Calculated properties

[HSE] PtSnS(1 0 0) slab in Pca21, #29, SnS termination above Pt, from the bulk band edges: electron affinity = 4.39 eV
[HSE] beta-tellurium dioxide(0 2 1) slab in Pbca, #61, O termination above Te, from the bulk band edges: electron affinity = 2.46 eV
[r²SCAN] RuAl2(1 1 1) slab in Fddd, #70, Al termination above Al and Ru, from the bulk band edges: electron affinity = 3.61 eV
[HSE] pyrochlore yttrium hafnate(2 1 1) slab, a half layer of YHfO termination above O, from the bulk band edges: electron affinity = 1.05 eV
[r²SCAN] MgCd3O4 in P-43m, (100) surface, ending in half a plane of Cd over 2 O, from the bulk band edges: electron affinity = 4.49 eV
[HSE] Cd3BeTe4(1 1 0) slab in I-42m, #121, CdBeTe2 termination above Te, from the bulk band edges: electron affinity = 3.70 eV
[r²SCAN] Gd4Al4O11(1 0 0) slab in Pm, #6, 2 O termination above Gd2Al2, from the bulk band edges: electron affinity = 2.42 eV
[HSE] Ca3Cu2O4Cl2 in I4/mmm, (001) surface, ending in Cl over Ca, from the bulk band edges: electron affinity = 4.10 eV